Q: What does HSE06 give for a vacant O site with NH introduced, near the interface of amorphous HfO2 on amorphous InGa3Zn2O8 (0.2 Å into the a-HfO2 from interface 1) (remark: one site in one model; includes a wider rearrangement of the stack; a lower structure may be missing; the passivant doesn't stay bonded at the defect; not checked against measurements)?
A: The binding energy of NH relative to the isolated radical (Fermi energy at the a-InGa3Zn2O8 valence-band maximum, positive if favourable) is 11.10 eV and the energy gained on binding a free NH radical with the Fermi energy at midgap in amorphous InGa3Zn2O8 is 5.38 eV.

Q: What does r²SCAN give for an O vacancy with added NH near the interface of amorphous HfO2 on amorphous In2O3 (5.4 Å into the amorphous HfO2 from interface 1) (remark: one site in one model; a nearby site is lower; a lower state of another sort isn't counted; a lower structure may be missing; the passivant doesn't stay bonded at the defect; the defect moves or rebonds away from this site; includes a wider rearrangement of the stack; not checked against measurements)?
A: The BE relative to a free NH radical (positive = bound), charge state +2 initial and final is 2.81 eV.

Task: estimate the r²SCAN result for a V_O+NH defect near the interface of a-SiO2 on β-Ga2O3(-201) (β-Ga2O3, 1.0 Å from interface 1) (remark: one site in one model; the passivant doesn't stay bonded at the defect; not checked against measurements).
Answer: BE relative to a free NH radical (positive = bound), charge state +1 initial and final 4.88 eV and binding energy (positive if bound) relative to a free NH radical (Fermi level at the VBM of β-Ga2O3) 3.20 eV

Q: What does r²SCAN give for a V_O+NH defect near the interface of monoclinic-phase HfO2(001) on amorphous SiO2 (interface 1, 0.7 Å deep in the monoclinic HfO2) (remark: one site in one model; the passivant doesn't stay bonded at the defect; not checked against measurements)?
A: The binding energy (positive if bound) relative to a free NH radical (Fermi level at the CBM of monoclinic HfO2) is 7.40 eV.